According to PBE+U, rhodochrosite (MnCO3) (R-3c) (-3% biaxial strain in the (0001) plane) has a magnetic moment of 0.00 μB per atom.
According to GW (G₀W₀@PBE), GeSi$_2$ (P-3m1, trigonal) (ε_[1-100] = -1.2%, uniaxial) has a theoretical minimum direct band gap of 1.817 eV.
In the lab, SiO2 (amorphous) shows an electron mass of 0.5 m_e (film, tunnelling effective mass, thermally grown thin oxide, Fowler-Nordheim tunnelling). According to GLLB-SC, β-cristobalite silicon dioxide (Fd-3m, cubic) has a CBM effective mass of 0.63 m_0.
At the PET-OMat-S (machine-learned potential) level, Ba$_2$TiVS$_6$ (P-3m1, trigonal) shows a cell volume per atom of 22.7 A^3/atom.
At the PBEsol level, FeIrNi (Imm2, orthorhombic) (remark: not the ground state; doubtful) shows an electronic density of states near the Fermi level (within about 0.2 eV) of 1.236 states/eV per atom and an average Fermi velocity of 2.816 10⁵ m/s.
According to PBEsol, a two-dimensional crystal of ordered Sb$_2$Se$_{1.5}$Te$_{1.5}$ (isotropic in-plane strain of +1.5%) has a CBM effective mass of 0.10 m_0.
According to PBE, BaSrMn2O6 (P-6m2) (spins alternating (0001) planes) has a cell volume per atom of 13.5 A^3/atom.
At the PET-OMat-S (machine-learned potential) level, Sr2NbTiO6 (P4/mmm) shows a cell volume per atom of 13.0 A^3/atom.